{"formula": "A15 Cr3Si(100)/tetragonal BaNb7O9(001)", "xc": "r2SCAN+rVV10", "work per unit area to separate the interface into two free surfaces [J m-2]": 2.02, "shortest nearest-neighbour distance across the interface [angstrom]": 1.88, "junction contact potential [eV]": 1.15}
{"formula": "Pm-3m LaSn3(100) on Fm-3m LaMg3(100)", "xc": "r2SCAN+rVV10", "work per unit area to separate the interface into two free surfaces [J m-2]": 1.98, "shortest nearest-neighbour distance across the interface [angstrom]": 2.86, "junction contact potential [eV]": 1.34}
{"formula": "Hf(0001)/Al-terminated 211 MAX-type Ti2AlC(0001) interface", "xc": "r2SCAN+rVV10", "reversible work per unit area to separate the interface into two free surfaces [J m-2]": 3.54, "W_adh (upper limit 2 × metal surface energy) [J m-2]": 3.54, "equilibrium contact angle [degrees]": 51, "equilibrium interface separation d_eq [angstrom]": 2.43}
{"formula": "cubic SiGe(110)/cubic CuCl(110)", "xc": "r2SCAN+rVV10", "reversible work per unit area to separate the interface into two free surfaces [J m-2]": 1.10, "smallest atom-to-atom distance between the two slabs [angstrom]": 2.27, "dipole at the interface [eV]": 0.49}
{"formula": "Pd(111)/fluorite-type NiSi2(111) interface", "xc": "r2SCAN+rVV10", "remark": "this method failed its lab check", "reversible work per unit area to separate the interface into two free surfaces [J m-2]": 4.01, "W_adh (upper limit 2 × metal surface energy) [J m-2]": 3.78, "equilibrium contact angle [degrees]": 0}
{"formula": "trigonal Sc2C(01-11)/cubic ScPdSb(110)", "xc": "r2SCAN+rVV10", "remark": "this method failed a lab check: work of separation", "work per unit area to separate the interface into two free surfaces [J m-2]": 1.93}
{"formula": "tetragonal Ta2B(001)/cubic SrZrO3(100)", "xc": "r2SCAN+rVV10", "remark": "this method failed a lab check: work of separation", "work per unit area to separate the interface into two free surfaces [J m-2]": 2.50}
{"formula": "Pm-3m YAg(100) on P4/nmm PrOBr(001)", "xc": "r2SCAN+rVV10", "remark": "this method failed a lab check: work of separation", "work per unit area to separate the interface into two free surfaces [J m-2]": 0.47}
{"formula": "hexagonal close-packed Os(0001)/cubic SrPd2(111)", "xc": "r2SCAN+rVV10", "work per unit area to separate the interface into two free surfaces [J m-2]": 2.87, "shortest nearest-neighbour distance across the interface [angstrom]": 2.74, "junction contact potential [eV]": 2.53}
{"formula": "hexagonal CdS(0001)A/orthorhombic SrCaGe(001)", "xc": "r2SCAN+rVV10", "work per unit area to separate the interface into two free surfaces [J m-2]": 1.32, "shortest nearest-neighbour distance across the interface [angstrom]": 2.62, "interfacial dipole energy [eV]": 1.16}
{"formula": "Pm-3m YZn(110) on Pm-3m SmRh(110)", "xc": "r2SCAN+rVV10", "work per unit area to separate the interface into two free surfaces [J m-2]": 2.93, "shortest nearest-neighbour distance across the interface [angstrom]": 2.93, "junction contact potential [eV]": 0.22}
{"formula": "TiO2(100) [P4_2/mnm]/cubic FeSi(100)", "xc": "r2SCAN+rVV10", "work per unit area to separate the interface into two free surfaces [J m-2]": 1.38, "shortest nearest-neighbour distance across the interface [angstrom]": 1.74, "interfacial dipole energy [eV]": 0.66}
{"formula": "TiN(001)/Hf-terminated orthorhombic perovskite-type SrHfO3(010) interface", "xc": "r2SCAN+rVV10", "remark": "this method failed a lab check: a work of adhesion's change between two substrates", "reversible work per unit area to separate the interface into two free surfaces [J m-2]": 2.51, "W_adh (upper limit 2 × metal surface energy) [J m-2]": 2.51}
{"formula": "hexagonal Pt2Ge(10-10)/rutile-type RuO2(100)", "xc": "r2SCAN+rVV10", "work per unit area to separate the interface into two free surfaces [J m-2]": 1.63, "shortest nearest-neighbour distance across the interface [angstrom]": 1.84, "junction contact potential [eV]": -0.58}
{"formula": "D019 Ti3Al(0001)/ε-ZnO2H2(010)", "xc": "r2SCAN+rVV10", "remark": "this method failed a lab check: work of separation", "work per unit area to separate the interface into two free surfaces [J m-2]": 2.63}
{"formula": "rhombohedral ScAlCO(11-20)/rhombohedral CsICl2(10-11)", "xc": "r2SCAN+rVV10", "work per unit area to separate the interface into two free surfaces [J m-2]": 1.84, "shortest nearest-neighbour distance across the interface [angstrom]": 2.21, "interfacial dipole energy [eV]": -1.38}
{"formula": "orthorhombic P(010)/monoclinic Y2SiO5(20-1)", "xc": "r2SCAN+rVV10", "work per unit area to separate the interface into two free surfaces [J m-2]": 0.24, "shortest nearest-neighbour distance across the interface [angstrom]": 1.60, "interfacial dipole energy [eV]": 1.25}
{"formula": "t-HfO2(001)/cubic ScN(100)", "xc": "r2SCAN+rVV10", "work per unit area to separate the interface into two free surfaces [J m-2]": 1.87, "shortest nearest-neighbour distance across the interface [angstrom]": 2.05, "interfacial dipole energy [eV]": 1.80}
{"formula": "orthorhombic Sr2Si(100)/orthorhombic GdAlO3(110)", "xc": "r2SCAN+rVV10", "work per unit area to separate the interface into two free surfaces [J m-2]": 1.62, "shortest nearest-neighbour distance across the interface [angstrom]": 2.33, "interfacial dipole energy [eV]": -1.19}
{"formula": "hexagonal YSi2(10-11)/monoclinic Nb2O5(100)", "xc": "r2SCAN+rVV10", "remark": "this method failed a lab check: work of separation", "work per unit area to separate the interface into two free surfaces [J m-2]": 1.07}
{"formula": "Cr(110)/CrB-type VB(111) interface", "xc": "r2SCAN+rVV10", "reversible work per unit area to separate the interface into two free surfaces [J m-2]": 4.97, "W_adh (upper limit 2 × metal surface energy) [J m-2]": 4.97, "equilibrium contact angle [degrees]": 54, "equilibrium interface separation d_eq [angstrom]": 1.76}
{"formula": "tetragonal AlInAs2(100) [zincblende (110)]/hexagonal InGaO3(11-20)", "xc": "r2SCAN+rVV10", "work per unit area to separate the interface into two free surfaces [J m-2]": 1.62, "shortest nearest-neighbour distance across the interface [angstrom]": 1.72, "interfacial dipole energy [eV]": 1.06}
{"formula": "hexagonal CuS(0001)/rhombohedral RbNdO2(0001)", "xc": "r2SCAN+rVV10", "remark": "this method failed a lab check: work of separation", "work per unit area to separate the interface into two free surfaces [J m-2]": 0.61}
{"formula": "D8m W5Si3(100)/cubic ZrRu(110)", "xc": "r2SCAN+rVV10", "work per unit area to separate the interface into two free surfaces [J m-2]": 3.12, "shortest nearest-neighbour distance across the interface [angstrom]": 2.45, "junction contact potential [eV]": 0.00}